First-principles data

At the ωB97M-V//ωB97X-D3(BJ) level, the gas-phase dissociation InHEt → InEt + H (remark: not checked against measurements) shows a bond strength (BDE, 0 K) of 1.47 eV. At the DFT-r2SCAN level, polar orthorhombic Hf0.5Zr0.5O2 (space group 29) with cation-site In at 12.5% and compensating O vacancies on 3.12% of the O sublattice (relaxed lattice parameters and positions (zero stress), one Hf14Zr14In4O62 SQS, no configurational averaging) shows an average clamped static dielectric constant of 26.4, an ε_a at fixed strain (static, long axis) of 20.0, a clamped static relative permittivity along b of 25.8 and an ε_33^S (static, polar axis c) of 33.5. At the DFT (LDA) level, polar Pca2₁ HfO2 with cation-site fractions of 6.25% Ba and 6.25% Mo (unstressed, one Hf28Ba2Mo2O64 special quasi-random structure, single-domain, long axis labelled 1, positive 3 along the polarization relative to the fluorite parent phase) (remark: not checked against measurements) shows an elastic stiffness C44 of 82 GPa, an elastic stiffness C55 of 78 GPa and an elastic stiffness C66 of 113 GPa. According to PBEsol on HSE06 geometries, Mn on Si's site in diamond cubic Si (Fd-3m) (charge -2, spin 5/2, about Td symmetry, nucleus: Mn with 4 Si at 2.43 to 2.44 Å, part of the defect and with the most spin) (remark: transition-metal guests' couplings missed their lab check; the orbital term is left out, and may be large) has a ⁵⁵Mn isotropic hyperfine coupling constant of -26.0 MHz and a dipolar part T of the ⁵⁵Mn hyperfine interaction (A∥ = a_iso + 2T) of 0.00 MHz. At the RPBE//r2SCAN+rVV10 level, the reaction O-HfCl3* + H → O-HfCl2* + HCl (ligand's removal by a hydrogen atom; following O-H* + HfCl4 → O-HfCl3* + HCl; the grafted Hf is bonded to one O and one OH of the surface) on OH-terminated α-cristobalite SiO2(101), 4.9 single SiOH/nm² (lateral cell area of 1.63 nm²) (remark: not checked against measurements) shows a binding energy before reaction (negative if bound) of 0.04 eV, a ΔE_rxn from the separated reactants to the separated products of 0.68 eV, a ΔE_rxn from the separated reactants to the separated products, at the most favourable site found of 0.42 eV, a pre-desorption reaction energy, from separated reactants to adsorbed products of 0.34 eV and an E_des (product) of 0.35 eV. According to transition-state theory on optB88-vdW//r2SCAN+rVV10, bis(ethylcyclopentadienyl)ruthenium adsorbed on Cl-covered m-HfO2(-111) (terminal: 2.3 nm⁻², bridging: 6.9 nm⁻²) (1.31 nm² supercell, gas pressure 10 Pa) (remark: not checked against measurements; includes the strain of a crowded layer) has a log10 θ_eq of the intact molecule at 250 °C, neglecting reactions of -5.9. According to transition-state theory on rev-vdW-DF2//r2SCAN+rVV10, the reaction RuCpEt(CO)2 → C9H9O2Ru* + H* (by C-H scission; RuCpEt(CO)2 = dicarbonyl(cyclopentadienyl)(ethyl)ruthenium) at a full inhibitor layer of aniline (bound by aniline → C6H6N* + ½ H2; 1.9 per nm²) on bare Ru(0001) (1.57 nm² cell, gas at 10 Pa) (remark: not checked against measurements; a higher saddle may lie on the way; an unconfirmed saddle; assumes that the H is carried off; with estimated vibrations) has a log10 of the site-normalized net reaction rate in s⁻¹ at 150 °C, with competing channels neglected of 4.2, a log10 of the site-normalized net reaction rate in s⁻¹ at 250 °C, with competing channels neglected of 4.2 and a log10 of the site-normalized net reaction rate in s⁻¹ at 350 °C, with competing channels neglected of 4.1. At the HSE06-D3(BJ)//r2SCAN+rVV10 level, the reaction O-H* + SiMe3(NMe2) → O-SiMe3* + HNMe2 (SiMe3(NMe2) = (dimethylamino)trimethylsilane) on GaN(0001) with θ(OH) = 0.75 and θ(H2O) = 0.25 per top-layer Ga atom (slab cell with a surface area of 1.05 nm²) (remark: not checked against measurements; the polar slab has an unscreened field; the slab has a lower form) shows an adsorbed-product state energy with respect to the isolated reactants of -0.97 eV, a ΔE_rxn (separated reactants → separated products) of -0.66 eV and a byproduct desorption energy, E_des of 0.31 eV.